r2SCAN gives double perovskite Cs2AgInF6 (Fm-3m) a formation energy from the elements of -2.64 eV atom⁻¹. r²SCAN+U predicts that Al₃VO₆ (R-3) has a formation energy from the elements of -3.16 eV atom⁻¹. r²SCAN+rVV10 gives TlNiCl3 (R-3m) a formation energy from the elements of -1.17 eV atom⁻¹. r2SCAN predicts that Sr2MnReO6 (I4/mmm) has a formation energy from the elements of -2.50 eV atom⁻¹. PBE predicts that Pu3Rh9Pb2B4 (P6/mmm) has a formation energy from the elements of -0.49 eV atom⁻¹. r²SCAN+U gives Cs₄K₃Fe₂F₁₁ (I4/mmm) a formation energy from the elements of -2.83 eV atom⁻¹. r²SCAN+U predicts that CrUO₆ (P4₂/m) has a formation energy from the elements of -2.44 eV atom⁻¹. r²SCAN+rVV10 gives Ra3AsBr3 (Pm-3m) a formation energy from the elements of -2.01 eV atom⁻¹. r²SCAN+U predicts that Cs₃Na₂Ni₂F₁₂ (Cm) has a formation energy from the elements of -2.47 eV atom⁻¹. r²SCAN+rVV10 gives TlBiSe₂ (R-3m) a formation energy from the elements of -0.51 eV atom⁻¹. PBE gives VFe (Pm-3m) (no spin) a formation energy from the elements of -0.09 eV atom⁻¹. PBEsol gives LaYNi4 (F-43m) a formation energy from the elements of -0.37 eV atom⁻¹. PBE predicts that rutile VO2 (P42/mnm) has a formation energy from the elements of -2.34 eV atom⁻¹. When VO2 (P42/mnm) is measured, the formation enthalpy is -713 kJ/mol (tetragonal). PBE predicts that ordered Hf₀.₅Zr₀.₅Cl₄ (P2) has a formation energy from the elements of -1.87 eV atom⁻¹. r²SCANh predicts that Mg₂NbO₃(BO₃) (R3) has a formation energy from the elements of -2.86 eV atom⁻¹. r²SCAN+rVV10 gives AgIn2Te3I (Cm) a formation energy from the elements of -0.39 eV atom⁻¹. r²SCAN+D4 predicts that C₅H₁₀PN (Pm) has a formation energy from the elements of -0.07 eV atom⁻¹. r²SCANh gives Li₄MgWO₆ (C2) a formation energy from the elements of -2.48 eV atom⁻¹. PBEsol predicts that Ti2VH7 (P-3m1) has a formation energy from the elements of -0.41 eV atom⁻¹. r²SCANh predicts that Mg3BN3 (P63/mmc) has a formation energy from the elements of -1.04 eV atom⁻¹. r2SCAN gives La₂Ni₆Zn₉Al₂ (R-3m) a formation energy from the elements of -0.26 eV atom⁻¹. r²SCAN+U gives Sr₃Nb₂V₂O₁₂ (Amm2) a formation energy from the elements of -3.05 eV atom⁻¹. r2SCAN predicts that Hf₂Co₁₁ (P-1) has a formation energy from the elements of 0.00 eV atom⁻¹. r²SCAN+rVV10 predicts that EuLuO2(OH)2 (P21/m) has a formation energy from the elements of -2.67 eV atom⁻¹.